Computed values

When one silver atom incorporated on the silicon sublattice of ScSi at 0.4 Å below the scandium-terminated (010) face (axes c < a < b) is calculated with rev-vdW-DF2, the Δz of Ag from the topmost clean-surface atoms (positive outward) is -0.19 Å, the Ag off-centering distance is 0.20 Å, the distance between Ag and the closest Si atom is 2.59 Å, the distance between Ag and the closest Sc atom is 2.76 Å, the q_Bader(Ag) is -1.37 e and the maximum relaxation distance of any host atom is 0.07 Å.